Computed values

## Cu(001)/KBr(110)
r2SCAN+rVV10 with HSE06 band edges results
electron barrier: 2.05 eV

## cubic BaS(100)/tetragonal HgCdTe2(001) [zincblende (100)]
r2SCAN+rVV10 with HSE06 band edges results
valence offset (film less substrate): -1.19 eV
conduction offset (film less substrate): 1.44 eV

## Pm-3m LaZn(110) on C2/c Y2SiO5(20-1)
r2SCAN+rVV10 with HSE06 band edges results
remark: this method failed a lab check: a barrier's change between two metals on one substrate
electron barrier: 1.68 eV
hole barrier: 4.88 eV

## bismuth in titanium
r²SCAN results
slope of the stacking-fault energy: -35.956 mJ/m² per at.%
stacking-fault energy of the pure metal: 349.498 mJ/m²
volume added per dissolved atom: 6.766 Å³

## Sc0.9Ba0.1O1.45 in contact with 4H-SiC
r2SCAN with hybrid band edges results
remark: a learned potential made the glass
hole barrier: 1.904 eV

## interface between ZrNi and 4H-SiC(0001)
r²SCAN results
interface energy: 1.27 J/m²

## In0.4375Al0.5625As/In0.5625Ga0.4375As0.75Sb0.25 on InP(001)
HSE06 + SOC results
electron barrier from the first layer into the second: -0.516 eV
hole barrier from the first layer into the second: -0.639 eV
theoretical first layer's gap: 1.528 eV
theoretical second layer's gap: 0.372 eV

## chalcopyrite AgInTe2(110)/tetragonal HgCdTe2(112) [zincblende (110)], lattice match 3
r2SCAN+rVV10 with HSE06 band edges results
remark: not checked against measurements
valence offset (film less substrate): 0.05 eV
conduction offset (film less substrate): 0.41 eV

## monoclinic AlGa3N4(010) [wurtzite (11-20)] on a cubic Xe(111) substrate
r2SCAN+rVV10 results
work of separation: 0.22 J/m²
shortest distance across: 3.24 Å
interface dipole: 0.58 eV

## P63/mmc Nb4AlC3(0001) on C2/c Y2MoO6(010)
r2SCAN+rVV10 results
remark: this method failed a lab check: work of separation
work of separation: 2.66 J/m²

## La(111)/LaScO3(100)
r2SCAN+rVV10 with HSE06 band edges results
electron barrier: 1.38 eV

## α-BiTaO4(010) on an orthorhombic RuP2(010) substrate
r2SCAN+rVV10 results
work of separation: 0.50 J/m²
shortest distance across: 2.95 Å
interface dipole: -1.13 eV